Simulation summary

HSE06 run on La4O3 [I4/mmm] finished: calculated energy band gap = 0.00 eV